First-principles data

DFT-r2SCAN run on hafnium silicon selenide (HfSiSe) (#129), (100) face, 7.2 Å slab finished: surface energy = 1.6 J/m²
DFT-PBE run on manganese(II) sulfide (MnS) (#166) finished: maximum spin magnetic moment on a single atom = 4.143 Bohr magnetons [lab value: MnS (α, Fm-3m): ordered moment = 5 μB (for Mn, 4.2 K)]
DFT-HSE06 run on CdZnGeO4 (Pmma) finished: calculated band gap = 2.2 eV
DFT-PBE run on ordered Ge0.25Si0.75O2 (#65), neutral V_O defect (site 1 of 3), supercell size: 24 atoms finished: calculated max. energy gap near EF = 2.900 eV, calculated ε(lowest unoccupied) − ε(highest occupied) = 2.900 eV
DFT-PBEsol run on Ga6Se3Te2S, 2D sheet (remark: doubtful) finished: ionization potential = 5.8 eV
DFT-PBE run on Ti2HfCN2 (C2) finished: near-Fermi-level density of states (DOS, window half-width ≈ 0.4 eV) = 0.357 states/eV per atom
DFT-PBE run on In3PSb2 (100) (#119), 9.1 Å slab finished: ionization potential = 4.6 eV
DFT (LDA) run on Mn2FeCo3P3 (Amm2) finished: total magnetic moment per atom = 0.9 μB per atom